First-principles data

N_O defect in a-In-Ga-O (In/Ga = 2/1), 4-fold O site, pre-defect In–O distances 2.12/2.15/2.24/2.26 Å by HISS (remark: a learned potential made the glass; not checked against measurements, and a related check on crystals missed; one site in one model) -> trap depth E_c − E_t (+/-) 0.73 eV, trap level E_t − E_v (+/-) 2.58 eV
P-doped Σ9 (114)[1-10] symmetric tilt grain boundary in bcc W, A = 0.85 nm² per solute by r2SCAN (remark: not checked against measurements) -> segregation energy to the free surface, referenced to a substitutional solute in bulk W, without solute migration to another surface site after cleavage (negative favours segregation) -4.37 eV
bare Mo(110) slab, inhibitor layer of bis(dimethylamino)dimethylsilane (bound by SiMe2(NMe2)2 → SiC6H17N2* + ½ H2), simulation cell cross-section 1.54 nm² by RPBE//r2SCAN+rVV10 (remark: r2SCAN+rVV10 missed its lab check on layers' densities and losses; its electronic state is in doubt; the full layer is bonded otherwise than a lone molecule) -> incremental reaction energy per molecule from 2 to 2.6 molecules per nm² 3.35 eV
reaction of the H₂F₃⁻ anion with Si(OSiH₃)₂(OH)–OSiH₃ (model compound for SiO₂) that cleaves the Si–O linkage in water, microsolvated by 3 extra waters, 1 mol/L etchant, associative route by PBE0-D3(BJ)/SMD//B3LYP-D4 (remark: this method missed its lab check) -> Gibbs free energy of association of the separated reactants into the reactant complex at 25 °C 20.1 kJ mol⁻¹, free energy of activation from the separated reactants to the first transition state at 25 °C (Si–F bond formation with 2 hydrogen transfers) 56.2 kJ mol⁻¹, Gibbs free energy of the first intermediate (adduct) relative to the separated reactants at 25 °C 41.4 kJ mol⁻¹, Gibbs energy ΔG of transition state 2 (transfer of hydrogen) relative to the infinitely separated reactants at 25 °C 45.1 kJ mol⁻¹, ΔG(IM2) relative to isolated reactants (adduct, T = 25 °C) 42.6 kJ mol⁻¹, free energy of the third transition state (Si-O bond breaking) with respect to the isolated reactants at 25 °C 47.5 kJ mol⁻¹
amorphous InGaZnO4 of low density (5.24 g/cm³), In atom (bonded to 5 O; 3.97 Å from the defect) at an O vacancy (charge 0; the missing O was bonded to 2 In and 2 Zn; nearest metals In at 1.5 Å, Zn at 2.3 Å, In at 2.3 Å, Zn at 3.3 Å and Ga at 3.4 Å) by r2SCAN (remark: such values missed their lab check, which had only other elements; a learned potential made the glass) -> QCC C_Q for In-115 -262 MHz, asymmetry parameter of the nuclear quadrupole interaction 0.55
a (001) superlattice of anatase TiO2 and HfO2, 2 and 2 cation planes in turn, stress-free, space group P21/m, the ideal anatase cell's axes a ≤ b by r2SCAN+rVV10 (remark: this method missed its lab check) -> soft-mode frequency along the a axis 47 cm⁻¹, soft TO mode frequency for E ∥ b 155 cm⁻¹, frequency of the c-polarised soft phonon 300 cm⁻¹, a-axis soft-mode contribution normalized to the a-axis ionic dielectric constant 0.26, soft-mode share of the b-axis lattice permittivity 0.12, soft-mode share of the c-axis lattice permittivity 0.11
Si(001)-2×1:H with one Sb substituent at the partner site of the first atom's dimer, reaction H* + H* → H2(g) (recombinative desorption) at neighbouring atoms of two dimers in one row (Si-H and Si-H), no H on Sb, 2.36 nm² surface cell by r2SCAN+rVV10 -> transition-state interatomic distance of the H–H bond made in the reaction 0.80 angstrom, transition-state interatomic distance of the Si–H bond broken in the reaction, smaller of two values 2.27 angstrom, R(Si-H) in the transition-state geometry, longer of the two bonds broken 2.27 angstrom, ν_i(TS), lower bound 351 cm⁻¹
Ti(OMe)4 adsorbed on bare CoSi2(111), ending in a Si-Co-Si trilayer, molecular adsorption, coverage 0.91 nm⁻² by r2SCAN+rVV10 (remark: not checked against measurements; counts from the monomer, though the vapour can be largely dimers) -> adsorption energy, defined as E(adsorbate/surface) − E(surface) − E(free adsorbate) -2.90 eV
4H-silicon carbide, carbon–silicon divacancy (VC–VSi), 4H polytype, charge 0, spin 1, on the hexagonal site of Si and the quasi-cubic site of C, about Cs symmetry, nucleus: C with 3 Si at 1.83 Å, with the most spin, mean of 3 alike by DD-PBE0 on HSE06 geometries (remark: the ground state is unsure) -> isotropic ¹³C hyperfine coupling constant 63.3 MHz, anisotropic ¹³C HFC A_aniso (A∥ = A_iso + 2A_aniso) 22.4 MHz, N↑ − N↓ in the atom's Voronoi cell 0.516 electrons
glassy In₂O₃, In atom (bonded to 6 O at 2.03 to 2.39 Å), quenched sample no. 3, free of defects by r2SCAN (remark: such values missed their lab check, which had only other elements; a learned potential made the glass) -> QCC C_Q for In-115 -313 MHz, asymmetry parameter of the nuclear quadrupole interaction 0.52
bare (-111)-oriented monoclinic ZrO₂ surface, ordered monolayer of the phosphonic acid C12H27O3P (R-PO(OH)2 → RPO3H* + H*, R = dodecyl, H* on a surface anion), molecular coverage 4.51 nm⁻², 2 per periodic cell by optB88-vdW on rev-vdW-DF2 geometries (remark: not checked against measurements; a proton has passed between the heads, so the equation gives their average form) -> average reaction energy per adsorbate (uncoated surface and gas as reference, negative = favourable) -3.93 eV
strontium- and zirconium-codoped wurtzite GaN, with 4.17% and 4.17% of cation sites occupied, respectively, zero external stress, random alloy modelled by one Ga₄₄Sr₂Zr₂N₄₈ SQS, no domain walls by r2SCAN (remark: the same calculation in r2SCAN+rVV10 missed its lab check) -> piezoelectric strain constant d33 3.8 pm/V, piezoelectric strain constant d31 -1.8 pm/V, piezoelectric strain constant d15 -3.5 pm/V, clamped-film piezoelectric coefficient d33,f along c 2.74 pm/V
wurtzite gallium nitride, nitrogen antisite on the gallium site (NGa), charge +3, spin 1/2, about Cs symmetry, nucleus: Ga with 4 N at 1.92 to 1.95 Å, 1.92 Å from the atom with the most spin, mean of 2 alike by PBEsol on HSE06 geometries -> nuclear quadrupole coupling constant (NQCC) of gallium-69 -9.67 MHz, N↑ − N↓ in the atom's Voronoi cell -0.001 electrons
the gas-phase reaction TaBr4 → TaBr3 + Br by r2SCAN-D4//PBE0-D3(BJ) (remark: not checked against measurements; a ground state's spin is unsure) -> 298 K enthalpy of reaction 376.5 kJ mol⁻¹
amorphous Al₂O₃ with 7.2×10¹⁴ OH/cm², reaction O-H* + RuO4 → O-RuO3(OH)*, simulation cell cross-section 1.11 nm² by HSE06-D3(BJ)//r2SCAN+rVV10 (remark: not checked against measurements; one patch of a glass that a learned potential made; other bonds change too; the slab has a lower form) -> ΔE_rxn (separated reactants → adsorbed products) 0.07 eV
the gas-phase reaction BiPhCl2 → BiCl2 + Ph by a collision-limit estimate on CCSD(T)//PBE0-D3(BJ) (remark: not checked against measurements) -> upper-limit estimate of log10(k_∞ / s⁻¹) at T = 200 °C -8.6, upper-limit estimate of log10(k_∞ / s⁻¹) at T = 300 °C -3.8, upper-limit estimate of log10(k_∞ / s⁻¹) at T = 400 °C -0.4
amorphous SiCN:H dielectric whose H atomic fraction is 39% (represented by Si₃₆N₂₂C₂₈H₅₄), reaction Si-N + HF → Si-F + H-N of one molecule with one Si-N bond, minimum from a search over such bonds by r2SCAN on r2SCAN+rVV10 geometries (remark: the same calculation in r2SCAN+rVV10 missed its lab check on reaction energies; the glass is a bond-switching model) -> reaction energy ΔE referenced to the isolated molecule and the bare glass, negative if favorable -2.14 eV
oxygen vacancy point defect in non-crystalline Ga₂O₃, number of atoms: 180, sample index: 6 by DD-PBE0 + transition-state theory with r2SCAN prefactors (remark: a learned potential made the glass; not checked against measurements; corrected for the glass's own relaxation) -> lg(D / cm² s⁻¹) at 100 °C, Fermi level at E_C, with trapping at charge 0 -43.3, lg(D / cm² s⁻¹) at 200 °C, Fermi level at E_C, with trapping at charge 0 -34.3, lg(D / cm² s⁻¹) at 300 °C, Fermi level at E_C, with trapping at charge 0 -28.4, lg(D / cm² s⁻¹) at 400 °C, Fermi level at E_C, with trapping at charge 0 -24.3
gaseous Ru(C6H6)(chd), name: (benzene)(1,3-cyclohexadiene)ruthenium by ωB97M-V//ωB97X-D3(BJ) (remark: not checked against measurements; more diffuse functions might bind the anion more; the ion is at best metastable) -> AEA -0.65 eV, first VDE of the corresponding monoanion 0.19 eV
an extra Ta atom in amorphous Ta50N32O18, relaxed from the largest voids, mean over sites by PBEsol on r2SCAN geometries (remark: not checked against measurements; a learned potential made the glass) -> solution energy referenced to bulk Ta -0.40 eV
polar orthorhombic (Pca21) Hf0.5Zr0.5O2 with Ga on 3.12% of the cation sites and Ta on 3.12% of the cation sites, stress-free, one quasi-random Hf15Zr15GaTaO64 cell, uniform polarization reversal with oxygen crossing the cation planes, through Pbcm by LDA (remark: the same calculation in r2SCAN+rVV10 missed its lab check; real films switch at far lower fields) -> forward-switching intrinsic E_c, from the steepest gradient of the energy–polarization path 14.9 MV/cm, intrinsic E_c from the steepest slope of the path (backward) 14.6 MV/cm
isolated neutral Cl–As atom pair, lowest state found, head-on (180° c.m. scattering), c.m. energies by scalar-relativistic LDA (remark: not checked against measurements) -> classical turning point at 1000 eV 0.515 angstrom, classical turning point at 3000 eV 0.3417 angstrom
second intermediate along the HF-mediated Si–N hydrolysis pathway of an aqueous Si(NH₂)₂F-NHSiH₃ cluster representing Si3N4, 3 further explicit waters, etchant at 1 mol/L, associative path; at this point: adduct by B3LYP-D4/C-PCM -> internuclear distance of the scissile Si–N bond to the leaving group 1.732 angstrom, new Si–O bond length 1.691 angstrom, angle between the newly formed bond and the leaving-group bond 119 degrees
wurtzite-structured Ga₀.₆₇Sc₀.₃₃N(0001) thin film with molybdenum-terminated MoN(0001) top and bottom electrodes shorted together, 8 cation planes thick, ordered alloy with zigzag chains of the rarer cation, NiAs-type MoN strained to fit the film, single domain by LDA on r2SCAN+rVV10 geometries (remark: not checked against measurements; an interface reacted) -> out-of-plane electric field E_film (negative if opposed to the polarization P) -0.1 MV/cm
vanadium trialuminide (Al₃V) [I4/mmm, No. 139], D0_22 structure, 0.2 at.% excess Al by RPBE + transition-state theory with r2SCAN vibrations (remark: the same calculation in r2SCAN missed its lab check on diffusion in compounds; a lower path may exist) -> diffusion activation energy Q of Al in the c direction at 300 °C (net atomic transport, not tracer) 3.10 eV, log10 of the mass-transport (non-tracer) diffusion coefficient of Al along the c axis in cm²/s at 100 °C -41.5, log10 of the mass-transport (non-tracer) diffusion coefficient of Al along the c axis in cm²/s at 300 °C -26.9, log10 of the mass-transport (non-tracer) diffusion coefficient of Al along the c axis in cm²/s at 400 °C -22.8
SiBr₂N(CH₃)₂ on the Si-terminated C49-TiSi₂(021) surface (a < c < b) by rev-vdW-DF2 (remark: this method missed its lab check; some starts fell apart, so it may be short-lived) -> formation energy referenced to gas-phase CH₄, NH₃, SiH₄, HBr and H₂ -1.40 eV
amorphous SiO₂ with 4.1×10¹⁴ OH/cm², reaction O-H* + Mo(C6H6)2 → O-Mo(C6H6)(C6H6·H)* at a full inhibitor layer of (dimethylamino)trimethylsilane (bound by SiMe3(NMe2) + H* → SiC3H9* + C2H7N; 2.8 per nm²), simulation cell cross-section 1.45 nm² by r2SCAN+rVV10 (remark: not checked against measurements; a spectator ligand has slipped on or left its metal; a structure isn't fully relaxed; one patch of a glass that a learned potential made; the slab has a lower form) -> transition-state level, with the zero of energy at the separated reactants 2.79 eV, change in transition-state energy due to the inhibitor (inhibited − uninhibited, most favorable site on each) 2.79 eV, ΔE_rxn (separated reactants → adsorbed products) 1.62 eV
cleavage of the GeH₃–Cl bond in gas-phase GeH₃Cl by ωB97M-V//ωB97X-D3(BJ) (remark: not checked against measurements) -> bond dissociation energy at 0 K 4.10 eV
the reaction acac* + N2H4* → Hacac* + NH2NH* on Ru(0001), Hacac: acetylacetone (enol), acac: acetylacetonate by non-spin-polarized r2SCAN+rVV10//rev-vdW-DF2 (remark: the same calculation in rev-vdW-DF2 missed its lab check; these minima needn't be the lowest) -> activation barrier of the forward step, referenced to the local minimum just before the saddle point 0.455 eV, transition-state energy relative to the local minimum just after it on the reaction path 0.039 eV
NiAl [Pm-3m], dissolved Au, rich limits set by the pure elements or spontaneous vacancies, ignoring other compounds by optB86b-vdW on r2SCAN geometries (remark: the same calculation in r2SCAN missed its lab check; this route is in doubt) -> activation energy for Ni-vacancy-mediated diffusion at equilibrium under Ni-rich conditions, referenced to the most stable site 4.55 eV, equilibrium activation energy for diffusion by the Ni vacancy mechanism, relative to its most stable site (Al-rich limit) 2.39 eV
a 4-atom Mo cluster on bare tetragonal W2N(001), of the β-Mo2N type, unreacted with the surface by PBEsol (remark: the same calculation in r2SCAN+rVV10 missed its lab check; rests on an intact structure that is metastable against reacting with the surface; the surface is metastable, as it has a lower form) -> energy of the heaped or upright form less the flat-lying form 1.75 eV
fcc Ir(111) after random deposition of 3.9 O atoms per nm² and a subsequent anneal, averaged over 2 independent structures, in-plane cell area 102 Å² by r2SCAN + Boltzmann transport (remark: this method missed its lab check) -> diffuse scattering fraction 1 - p (0 for specular scattering) 0.917, thickness-normalised excess resistivity Δρ·d for one surface of a thick film 5.38 μΩ cm nm